Calculated properties

## CdI2-type platinum diselenide, neutral selenium-on-platinum antisite, 27-atom supercell at -1.5% (0001) epitaxial strain
PBE+D3(BJ) results
mean outward shift of the defect site's first shell of neighbours: 0.118 Å
largest shift of a host atom: 0.120 Å

## TaNb<sub>3</sub>N<sub>4</sub> in #187, neutral tantalum-on-niobium antisite (site 2 of 2), 32-site supercell
r2SCAN results
mean outward shift of the defect site's first shell of neighbours: -0.014 Å
largest shift of a host atom: 0.015 Å

## GaAl<sub>2</sub>N<sub>3</sub> in #156, neutral gallium-on-aluminum antisite (site 3 of 4), 48-site supercell
PBE results
mean outward shift of the defect site's first shell of neighbours: 0.051 Å
largest shift of a host atom: 0.063 Å

## In<sub>3</sub>Ga<sub>2</sub>AlAs<sub>6</sub> in #156, neutral indium vacancy (site 3 of 3), 36-site supercell
PBEsol results
mean outward shift of the defect site's first shell of neighbours: -0.409 Å
largest shift of a host atom: 0.466 Å

## Al<sub>6</sub>P<sub>2</sub>AsSb<sub>3</sub> in #25, neutral aluminum vacancy (site 1 of 6), 24-site supercell
r2SCAN results
mean outward shift of the defect site's first shell of neighbours: 0.075 Å
largest shift of a host atom: 0.123 Å

## WMoAl<sub>10</sub> in #149, neutral aluminum vacancy (site 2 of 5), 36-site supercell
r2SCAN results
mean outward shift of the defect site's first shell of neighbours: -0.037 Å
largest shift of a host atom: 0.129 Å

## cuprite-type silver(I) oxide, neutral silver vacancy, 24-site supercell
PBE results
mean outward shift of the defect site's first shell of neighbours: -0.131 Å
largest shift of a host atom: 0.131 Å

## In<sub>2</sub>Bi in #187, neutral indium vacancy (11-fold site), 27-site supercell
PBEsol results
mean outward shift of the defect site's first shell of neighbours: -0.008 Å
largest shift of a host atom: 1.689 Å